reaction Ir(C2H4)2(acac)* → Ir(C2H4)(acac)* + C2H4* on Ir(211), acac: acetylacetonate
functional: harmonic transition-state theory on r2SCAN+rVV10//rev-vdW-DF2
remark: the same calculation in rev-vdW-DF2 missed its lab check on barriers; it probably has a faster way to split; DFT didn't follow the whole path
log₁₀ of the forward rate constant kf (s⁻¹) at 200 °C: 9.9
log₁₀ of the forward rate constant kf (s⁻¹) at 300 °C: 10.5
log₁₀ of the forward rate constant kf (s⁻¹) at 400 °C: 11.0
log10 of the reverse rate coefficient in s⁻¹ per surface site at 300 °C, for unit coverages of the reacting species: -13.0
log10 of the reactive uptake coefficient per gas-surface collision at T = 300 °C: 0.0

InGaZnO₄ (amorphous, quench rate = 3 K/ps), O atom (bonded to 3 In and 1 Ga; 3.27 Å from the defect) at interstitial H (charge -1; as a hydroxyl; nearest metals Ga at 2.4 Å, Ga at 2.4 Å, In at 2.6 Å, In at 2.7 Å and In at 2.9 Å)
functional: LAK on r2SCAN geometries
remark: such values missed their lab check; a learned potential made the glass; metals trap two of the electrons, and in HSE06 such forms are almost never as stable as charge +1
¹⁷O NMR quadrupolar coupling parameter C_Q: 1.45 MHz

cubic Ag [Fm3̄m], freestanding [111]-oriented nanowire, 1.31 nm in diameter,, 55 atoms per repeat
functional: r²SCAN
remark: this method missed its lab check on elements' work functions
work function: 4.13 eV

the reaction Al(CH3)3Br* + TaBr4* → Al(CH3)2Br* + Ta(CH3)Br4* on Al-terminated Al3Ta(110)
functional: harmonic transition-state theory on RPBE//rev-vdW-DF2
remark: only an estimate, as no saddle converged; further bonds break past the saddle
common logarithm of the rate constant of the forward reaction in s⁻¹ per site, at 200 °C and unit coverages: -9.1
common logarithm of the rate constant of the forward reaction in s⁻¹ per site, at 300 °C and unit coverages: -5.4
common logarithm of the rate constant of the forward reaction in s⁻¹ per site, at 400 °C and unit coverages: -2.8
log10 of the reverse rate coefficient in s⁻¹ per surface site at 300 °C, for unit coverages of the reacting species: 1.0

Ru(PhEt)(chd) adsorbed on Ru(0001) precovered with 0.6 PhEt per nm², 1.59 nm² cell, PhEt: ethylbenzene, chd: 1,3-cyclohexadiene
functional: rev-vdW-DF2
minimum adsorbate–surface C–Ru distance: 2.21 Å
longest C-C bond length in the adsorbate: 1.54 Å
largest Ru-C bond length inside the adsorbate: 2.34 Å

reaction CoO(OH)₂(g) → Co(OH)₂(g) + O(g)
functional: CCSD(T)//ωB97X-D3(BJ)
remark: not checked against measurements; some of this molecule's thresholds have a large triples correction
bond dissociation energy at 0 K: 2.61 eV

amorphous Ga-Zn oxide (Ga:Zn = 1:2), Ga atom (bonded to 4 O; 3.51 Å from the defect) at interstitial H (charge -1; as H on metal; nearest metals Zn at 1.7 Å, Zn at 1.7 Å, Zn at 2.6 Å, Ga at 2.6 Å and Zn at 3.4 Å)
functional: r²SCAN
remark: not checked against measurements; a learned potential made the glass; usually not the lowest form at this charge; without the cell's charged background, about 0.2 eV higher per unit of positive charge; with the core hole its sign may differ
initial-state Ga 1s core-level binding energy shift relative to the Ga average in the defect-free film: -0.01 eV
initial-state ΔBE(Ga 1s) vs. the same atom without the defect: -0.07 eV

gas-phase TaF₅ + Zn(C₂H₅)₂ ligand-exchange product complex before dissociation into Ta(C₂H₅)F₄ and Zn(C₂H₅)F, singlet
functional: ωB97X-D3(BJ)
d(Ta–F) for the bond broken by the reaction: 2.06 Å
MBO(Ta–F) for the bond broken during the reaction: 0.57
d(Zn–C) for the bond broken by the reaction: 4.28 Å
MBO(Zn–C) for the bond broken during the reaction: 0.00
tantalum–carbon distance for the bond that the reaction forms: 2.14 Å
tantalum-carbon bond order from Mayer analysis for the bond that the reaction forms: 1.09

gas-phase addition reaction of MoO₂Br₂ with NH₃ giving Mo(NH₂O)(OH)Br₂
functional: PW6B95-D3(BJ) on a saddle from the learned potential OrbMol-v2
remark: not checked against measurements; DFT didn't confirm this saddle
relative electronic energy ΔE of the singlet TS (separated reactants as zero): 341.2 kJ/mol

SiH₃Cl/Si(100)-(2×1) with OH and H on opposite ends of each dimer and every OH on the same side of the row, coverage 0.85 per nm², intact
functional: RPBE-D3//r2SCAN+rVV10
remark: not checked against measurements
adsorption energy E_ads (negative = exothermic): -0.34 eV

OH⁻ attack on a SiF₃-OSi(OH)₂F cluster representing SiO₂ with Si–O bond rupture in aqueous medium, 3 further explicit waters, etchant at 1 mol/L, associative path
functional: r2SCAN-D4/SMD//B3LYP-D4
remark: this method missed its lab check; the vibrations don't confirm a saddle
first transition-state free energy referenced to the reactants at infinite separation (silicon–oxygen bond formation, 25 °C): -30.6 kJ/mol

cyclo[CH₂CH₂CH₂CH₂CHCH] on the Si termination of tetragonal WSi₂(112)
functional: rev-vdW-DF2
remark: this method missed its lab check
E_ads (negative if bound): -1.36 eV
formation energy with CH₄(g) and H₂(g) as reference states: 3.87 eV